Simulation summary

Tl2TmYS4 (space group P2/m)
functional: r²SCAN+rVV10
electric field gradient (EFG) V_zz at yttrium nuclei: 1.83 ×10²¹ V/m²
EFG asymmetry (Y): 0.20